Computed values

SrS3 [P-421m], (100) surface, 6.7 Å film
functional: DFT (LDA)
conduction band minimum below the vacuum level: 4.12 eV

orthorhombic In4GeS3 (100) [#59], film 5.5 angstroms in thickness
functional: HISS
remark: doubtful: this k-mesh is coarse for a metal
conduction band minimum below the vacuum level: 3.86 eV

rhombohedral In4GaAs3Sb2 (11-20) [#160], film 8.7 angstroms in thickness
functional: HSE12+SOC
conduction band minimum below the vacuum level: 3.72 eV

rhombohedral KYTe2 (10-10) [#166], film 5.1 angstroms in thickness
functional: DFT (LDA)
conduction band minimum below the vacuum level: 3.52 eV

Si2Te2I [P-1], sheet, 2 layers
functional: SCAN
conduction band minimum below the vacuum level: 3.39 eV

monoclinic HgPb2Br4 (001) [#12], film 14.4 angstroms in thickness
functional: DFT-r2SCAN
conduction band minimum below the vacuum level: 4.14 eV

Ge [P42/mnm], (101) surface, 9.7 Å film, hydrogen-capped
functional: DFT (LDA)
conduction band minimum below the vacuum level: 3.56 eV

WMoSTe3 [P21/m], sheet, 1 layer
functional: DFT-HSE06
remark: doubtful
conduction band minimum below the vacuum level: 3.88 eV

tetragonal Cs2RhF4Cl2 (100) [#139], film 10.4 angstroms in thickness
functional: r2SCAN+D3(BJ)-ATM
conduction band minimum below the vacuum level: 6.34 eV

ScAgTe2 [P-421m], (001) surface, 9.1 Å film
functional: r2SCAN+D3(BJ)
conduction band minimum below the vacuum level: 4.09 eV

orthorhombic Sr2OTe (110) [#63], film 12.2 angstroms in thickness
functional: MS-B86bl
conduction band minimum below the vacuum level: 1.99 eV

tetragonal Ba4SbTe2Br (100) [#139], film 13.8 angstroms in thickness
functional: HISS
conduction band minimum below the vacuum level: 2.27 eV

triclinic RbSb2Se4 (110) [#2], film 10.6 angstroms in thickness
functional: HISS+SOC
conduction band minimum below the vacuum level: 2.99 eV

BaAlSnH, (11-20)-cut slab, around 11 Å in thickness, indices relative to the ordered structure's axes, outermost H exchanged for I
functional: DFT-r2SCAN
conduction band minimum below the vacuum level: 3.75 eV

monoclinic KLiZnTe2 (100) [#12], film 12.0 angstroms in thickness
functional: DFT-HSE06
conduction band minimum below the vacuum level: 2.28 eV

Mg2CdZnTe4 [R3m], (11-20) surface, 11.2 Å film
functional: DFT-PBEsol
conduction band minimum below the vacuum level: 3.60 eV